Calculated properties

| Compound | Symmetry | Functional | ΔEf [eV/atom] |
|---|---|---|---|
| Bi2PdHfSe6 | P4/mmm | r2SCAN+rVV10 | -0.4 |
| RbInGeCl6 | P2_1/c, #14 | r2SCAN meta-GGA | -1.4 |
| Sn2GeO6 | Pbcn, #60 | r2SCAN+rVV10 | -1.9 |
| LiGaTe2 | Pna2_1, #33 | HSE06 hybrid DFT | -0.8 |
| VPdCuP2 | Pmm2, #25 | r2SCAN+rVV10 | -0.4 |
| Co7Fe2Si3O16 | R3m | r2SCAN meta-GGA | -1.8 |
| Cu2FeRh3O7 | R3m, #160 | HSE06 hybrid DFT | -1.0 |
| BaMnCrO6 | P6_3mc, #186 | r2SCAN+U | -2.0 |